1. Si(100)-(2×1), with one NH2 and one H on each dimer, and every NH2 on the same side of the row, reaction Si-H* + Ru(EtCp)2 → Si-Ru(EtCp)* + EtCpH (Ru(EtCp)2 = bis(ethylcyclopentadienyl)ruthenium) at a full inhibitor layer of butanethiol (bound by BuSH + NH2* → C4H9S* + NH3; 3.4 per nm²), less one molecule per cell,, 1.18 nm² cell, gas at 10 Pa: transition-state theory on HSE06-D3(BJ)//r²SCAN+rVV10 (remark: not checked against measurements; its electronic state is in doubt; the separated products may be too high; with estimated vibrations) Ea,des of the gaseous product at 250 °C (Arrhenius) 1.23 eV, decadic logarithm of the rate constant for release of the gaseous product from the surface in s⁻¹ at 250 °C 9.2
2. amorphous WO3 with 4.1 OH/nm² (model of the native oxide on W), reaction C4H10O3P* + H2 → BuPO3H2 + H* at a full inhibitor layer of butylphosphonic acid (bound by BuPO3H2 + OH* → PC4H10O3* + H2O; 1.4 per nm²), 1.46 nm² supercell, gas pressure 10 Pa: transition-state theory on rev-vdW-DF2//r²SCAN+rVV10 (remark: r2SCAN+rVV10 missed its lab check on layers' densities and losses; one patch of a glass that a learned potential made; other bonds change too) Ea,des of the gaseous product at 250 °C (Arrhenius) 0.92 eV, decadic logarithm of the rate constant for release of the gaseous product from the surface in s⁻¹ at 250 °C 11.7
3. a-HfO2 with an OH site density of 6.7 sites/nm², reaction [C6H6N]* + GaCl3 → Cl* + [C6H6N]GaCl2 at a full inhibitor layer of aniline (bound by aniline + OH* → C6H6N* + H2O; 4.2 per nm²), 1.19 nm² supercell, gas pressure 10 Pa: transition-state theory on r²SCAN+rVV10 (remark: not checked against measurements; in the adsorbed product the ligand only bridges to the surface; one patch of a glass that a learned potential made; with estimated vibrations) Ea,des of the gaseous product at 250 °C (Arrhenius) 1.07 eV, log10 A (s⁻¹) for desorption of the gaseous product at 250 °C 19.7, decadic logarithm of the rate constant for release of the gaseous product from the surface in s⁻¹ at 250 °C 9.4
4. clean Ru(0001) surface, reaction C7H18NSi* + H2O → SiMe3(NEt2) + OH* at a full inhibitor layer of (diethylamino)trimethylsilane (bound by SiMe3(NEt2) → SiC7H18N* + ½ H2; 1.9 per nm²), 1.57 nm² supercell, gas pressure 10 Pa: transition-state theory on r²SCAN+rVV10 (remark: this method missed its lab check on layers' densities and losses; other bonds change too) Ea,des of the gaseous product at 250 °C (Arrhenius) 1.06 eV, log10 A (s⁻¹) for desorption of the gaseous product at 250 °C 17.6, decadic logarithm of the rate constant for release of the gaseous product from the surface in s⁻¹ at 250 °C 7.4
5. a-SiO2 with an OH site density of 4.1 sites/nm², reaction [C8H17O3P]H* + Ru(EtCp)2 → [C8H17O3P]Ru(EtCp)* + EtCpH (Ru(EtCp)2 = bis(ethylcyclopentadienyl)ruthenium) at a full inhibitor layer of octylphosphonic acid (bound by OctPO3H2 + OH* → PC8H18O3* + H2O; 4.1 per nm²), less one molecule per cell,, 1.45 nm² supercell, gas pressure 10 Pa: transition-state theory on optB88-vdW//r²SCAN+rVV10 (remark: not checked against measurements; one patch of a glass that a learned potential made; the reference layer relaxed to a lower form; the separated products may be too high; the slab has a lower form; with estimated vibrations) Ea,des of the gaseous product at 250 °C (Arrhenius) 1.70 eV, decadic logarithm of the rate constant for release of the gaseous product from the surface in s⁻¹ at 250 °C 4.1
6. amorphous Ta2O5 carrying chemisorbed O-Ru(EtCp)* (from Ru(EtCp)(NC4H4) + O-H*, pyrrole eliminated), 4.7 OH per nm², reaction Ru(EtCp)* + H2 → RuH* + EtCpH, 1.27 nm² supercell, gas pressure 10 Pa: transition-state theory on optB88-vdW//r²SCAN+rVV10 (remark: not checked against measurements; one patch of a glass that a learned potential made; the slab has a lower form) Ea,des of the gaseous product at 250 °C (Arrhenius) 2.07 eV, decadic logarithm of the rate constant for release of the gaseous product from the surface in s⁻¹ at 250 °C -1.1
7. amorphous Al2O3 with 7.2 F per nm², reaction F* + HfCl4 → Cl* + HfFCl3 at a full inhibitor layer of (dimethylamino)trimethylsilane (bound by SiMe3(NMe2) → SiMe3(NMe2)*; 0.9 per nm²), 1.11 nm² cell, gas at 10 Pa: transition-state theory on rev-vdW-DF2//r²SCAN+rVV10 (remark: not checked against measurements; one patch of a glass that a learned potential made; the slab has a lower form; with estimated vibrations) Ea,des of the gaseous product at 250 °C (Arrhenius) 1.02 eV, decadic logarithm of the rate constant for release of the gaseous product from the surface in s⁻¹ at 250 °C 7.9
8. AlN(0001), with NH2 on three in four of the top Al atoms and NH3 on the rest, carrying the product of N-H* + Ru(acac)2(CO)2 → N-Ru(acac)(CO)2* + Hacac, reaction Ru(acac)(CO)2* + H2 → RuH(CO)2* + Hacac, 1.00 nm² supercell, gas pressure 10 Pa: transition-state theory on HSE06-D3(BJ)//r²SCAN+rVV10 (remark: not checked against measurements; the polar slab has an unscreened field; the precursor's own reaction is doubtful) Ea,des of the gaseous product at 250 °C (Arrhenius) 0.68 eV, decadic logarithm of the rate constant for release of the gaseous product from the surface in s⁻¹ at 250 °C 10.3
9. clean Pt(111) surface, reaction C4H7O* + H2O → butanal + OH* at a full inhibitor layer of butanal (bound by butanal → C4H7O* + ½ H2; 5.4 per nm²), 1.67 nm² supercell, gas pressure 10 Pa: transition-state theory on rev-vdW-DF2//r²SCAN+rVV10 (remark: r2SCAN+rVV10 missed its lab check on layers' densities and losses; other bonds change too) Ea,des of the gaseous product at 250 °C (Arrhenius) 0.69 eV, decadic logarithm of the rate constant for release of the gaseous product from the surface in s⁻¹ at 250 °C 11.0
10. amorphous TiO2 with 4.1 OH per nm², carrying the product of O-H* + Ru(cymene)(chd) → O-Ru(cymene)(chd·H)*, reaction Ru(cymene)(chd·H)* + H2 → RuH(cymene)* + chd·H2, 1.46 nm² cell, gas at 10 Pa: transition-state theory on optB88-vdW//r²SCAN+rVV10 (remark: not checked against measurements; one patch of a glass that a learned potential made) Ea,des of the gaseous product at 250 °C (Arrhenius) 0.94 eV, decadic logarithm of the rate constant for release of the gaseous product from the surface in s⁻¹ at 250 °C 7.9
11. amorphous Si3N4 with 4.3 NH2 and 4.3 NH per nm², reaction N-H* + Cu(hfac)2 → N-Cu(hfac)* + Hhfac (Cu(hfac)2 = bis(hexafluoroacetylacetonato)copper), 2.33 nm² cell, gas at 10 Pa: transition-state theory on HSE06-D3(BJ)//r²SCAN+rVV10 (remark: not checked against measurements; a lower, reacted state exists; its edge-sharing tetrahedra may be unusually reactive; one patch of a glass that a learned potential made; the slab has a lower form; with estimated vibrations) Ea,des of the gaseous product at 250 °C (Arrhenius) 0.65 eV, decadic logarithm of the rate constant for release of the gaseous product from the surface in s⁻¹ at 250 °C 11.7
12. bare (100) face of TiN, reaction C4H4N* + H2 → pyrrole + H* at a full inhibitor layer of pyrrole (bound by pyrrole → C4H4N* + ½ H2; 3.9 per nm²), 1.78 nm² supercell, gas pressure 10 Pa: transition-state theory on r²SCAN+rVV10 (remark: this method missed its lab check on layers' densities and losses) Ea,des of the gaseous product at 250 °C (Arrhenius) 0.77 eV, log10 A (s⁻¹) for desorption of the gaseous product at 250 °C 17.6, decadic logarithm of the rate constant for release of the gaseous product from the surface in s⁻¹ at 250 °C 10.3
13. bare (010) surface plane of NiSi (Pnma indexing, shortest cell edge along b), reaction [C4H9S]* + MoCl5 → Cl* + [C4H9S]MoCl4 at a full inhibitor layer of butanethiol (bound by BuSH → C4H9S* + H*; 4.4 per nm²), 1.13 nm² supercell, gas pressure 10 Pa: transition-state theory on optB88-vdW//r²SCAN+rVV10 (remark: not checked against measurements; each molecule is taken to wait as the bound ion; other bonds change too; the slab has a lower form; with estimated vibrations) Ea,des of the gaseous product at 400 °C (Arrhenius) 1.44 eV, decadic logarithm of the rate constant for release of the gaseous product from the surface in s⁻¹ at 400 °C 8.6
14. OH-terminated wz-CoO(0001), 5.7 bridge-bonded OH per nm², a model for cobalt's native oxide, reaction Ru(tmm)(CO)3 → C7H5O3Ru* + H* (by C-H scission, and then H2O leaves to the gas; Ru(tmm)(CO)3 = tricarbonyl(trimethylenemethane)ruthenium) at a full inhibitor layer of ethanol (bound by EtOH + OH* → C2H5O* + H2O; 5.7 per nm²), less one molecule per cell,, 1.40 nm² supercell, gas pressure 10 Pa: transition-state theory on HSE06-D3(BJ)//r²SCAN+rVV10 (remark: not checked against measurements; other bonds change too; the inhibitors move aside, over an unknown barrier; with estimated vibrations) Ea,des of the gaseous product at 250 °C (Arrhenius) 1.30 eV, decadic logarithm of the rate constant for release of the gaseous product from the surface in s⁻¹ at 250 °C 4.2
15. clean W(110) surface, reaction C4H4N* + H2 → pyrrole + H* at a full inhibitor layer of pyrrole (bound by pyrrole → C4H4N* + ½ H2; 4.7 per nm²), 1.48 nm² supercell, gas pressure 10 Pa: transition-state theory on rev-vdW-DF2//r²SCAN+rVV10 (remark: r2SCAN+rVV10 missed its lab check on layers' densities and losses) Ea,des of the gaseous product at 250 °C (Arrhenius) 1.20 eV, decadic logarithm of the rate constant for release of the gaseous product from the surface in s⁻¹ at 250 °C 7.4
16. monoclinic ZrO2(-111), hydroxylated (4.5 bridging OH per nm²), reaction [C2H5O]* + MoCl5 → Cl* + [C2H5O]MoCl4 at a full inhibitor layer of ethanol (bound by EtOH + OH* → C2H5O* + H2O; 4.5 per nm²), less one molecule per cell,, 1.33 nm² supercell, gas pressure 10 Pa: transition-state theory on HSE06-D3(BJ)//r²SCAN+rVV10 (remark: not checked against measurements; in the adsorbed product the ligand only bridges to the surface; with estimated vibrations) Ea,des of the gaseous product at 400 °C (Arrhenius) 1.44 eV, decadic logarithm of the rate constant for release of the gaseous product from the surface in s⁻¹ at 400 °C 8.5
17. clean Cu(111) surface, reaction [C6H6N]* + Ta(NtBu)(NMe2)3 → NMe2* + [C6H6N]Ta(NtBu)(NMe2)2 (Ta(NtBu)(NMe2)3 = (tert-butylimido)tris(dimethylamido)tantalum) at a full inhibitor layer of aniline (bound by aniline → C6H6N* + ½ H2; 5.4 per nm²), 1.48 nm² supercell, gas pressure 10 Pa: transition-state theory on r²SCAN+rVV10 (remark: not checked against measurements; a surface atom is drawn up, over an unknown barrier; with estimated vibrations) Ea,des of the gaseous product at 250 °C (Arrhenius) 1.34 eV, log10 A (s⁻¹) for desorption of the gaseous product at 250 °C 20.0, decadic logarithm of the rate constant for release of the gaseous product from the surface in s⁻¹ at 250 °C 7.1
18. bare Mo(110), reaction [C2H5S]* + Mo(CO)6 → [C2H5S]Mo(CO)5* + CO at a full inhibitor layer of diethyl sulfide (bound by Et2S → C2H5S* + C2H5*; 2.6 per nm²), 1.54 nm² cell, gas at 10 Pa: transition-state theory on r²SCAN+rVV10 (remark: not checked against measurements; with estimated vibrations) Ea,des of the gaseous product at 250 °C (Arrhenius) 1.11 eV, log10 A (s⁻¹) for desorption of the gaseous product at 250 °C 19.0, decadic logarithm of the rate constant for release of the gaseous product from the surface in s⁻¹ at 250 °C 8.3
19. 2×1-reconstructed Ge(100) with both atoms of each dimer terminated by one H apiece, reaction Ge-H* + MoF6 → Ge-F* + MoHF5, 1.28 nm² supercell, gas pressure 10 Pa: transition-state theory on optB88-vdW//r²SCAN+rVV10 (remark: not checked against measurements) Ea,des of the gaseous product at 250 °C (Arrhenius) 0.70 eV, decadic logarithm of the rate constant for release of the gaseous product from the surface in s⁻¹ at 250 °C 10.6
20. ZnO(0001) (wurtzite, hydroxylated, bridging OH 5.6/nm²), reaction O-H* + RuCp2 → O-Ru(C5H5)* + CpH (RuCp2 = bis(cyclopentadienyl)ruthenium), 1.08 nm² supercell, gas pressure 10 Pa: transition-state theory on HSE06-D3(BJ)//r²SCAN+rVV10 (remark: not checked against measurements; the polar slab has an unscreened field) Ea,des of the gaseous product at 250 °C (Arrhenius) 0.71 eV, decadic logarithm of the rate constant for release of the gaseous product from the surface in s⁻¹ at 250 °C 11.4
21. hydroxylated rutile SnO2(110) carrying 4.7 terminal OH per nm² and 4.7 bridging OH per nm², reaction Ru(tmm)(CO)3 → Ru(tmm)(CO)2* + CO (Ru(tmm)(CO)3 = tricarbonyl(trimethylenemethane)ruthenium), 1.29 nm² supercell, gas pressure 10 Pa: transition-state theory on r²SCAN+rVV10 (remark: not checked against measurements; sensitive to the slab's thickness; with estimated vibrations) Ea,des of the gaseous product at 250 °C (Arrhenius) 0.17 eV, log10 A (s⁻¹) for desorption of the gaseous product at 250 °C 13.2, decadic logarithm of the rate constant for release of the gaseous product from the surface in s⁻¹ at 250 °C 11.5
22. hydroxylated hexagonal La2O3(0001) slab with a surface OH concentration of 10.0 nm⁻², reaction C6H6N* + H* → aniline at a full inhibitor layer of aniline (bound by aniline + OH* → C6H6N* + H2O; 3.3 per nm²), 1.20 nm² supercell: transition-state theory on optB88-vdW//r²SCAN+rVV10 (remark: r2SCAN+rVV10 missed its lab check on layers' densities and losses; other bonds change too; the slab has a lower form; the surface has many forms, and lower ones may exist) Ea,des of the gaseous product at 250 °C (Arrhenius) 0.97 eV, decadic logarithm of the rate constant for release of the gaseous product from the surface in s⁻¹ at 250 °C 8.6
23. amorphous MoO3 with an OH density of 4.1 nm⁻², as a model of native Mo oxide, reaction O-H* + Hf(NMe2)4 → O-Hf(NMe2)3* + HNMe2 (Hf(NMe2)4 = tetrakis(dimethylamido)hafnium) at a full inhibitor layer of 3-hexyne (bound by hexyne + H* → C6H11*; 2.7 per nm²), less one molecule per cell,, 1.46 nm² supercell, gas pressure 10 Pa: transition-state theory on r²SCAN+rVV10 (remark: not checked against measurements; a surface atom is drawn up, over an unknown barrier; one patch of a glass that a learned potential made; with estimated vibrations) Ea,des of the gaseous product at 250 °C (Arrhenius) 0.65 eV, log10 A (s⁻¹) for desorption of the gaseous product at 250 °C 18.8, decadic logarithm of the rate constant for release of the gaseous product from the surface in s⁻¹ at 250 °C 12.5
24. Cu2O(100) with 5.6 bridging OH per nm² (a model of copper's native oxide), carrying the product of O-H* + Mo(NtBu)2(NMe2)2 → O-Mo(NtBu)2(NMe2)* + HNMe2, reaction Mo(NtBu)2(NMe2)* + H2 → MoH(NtBu)2* + HNMe2, 1.43 nm² supercell, gas pressure 10 Pa: transition-state theory on HSE06-D3(BJ)//r²SCAN+rVV10 (remark: not checked against measurements) Ea,des of the gaseous product at 250 °C (Arrhenius) 0.77 eV, decadic logarithm of the rate constant for release of the gaseous product from the surface in s⁻¹ at 250 °C 10.2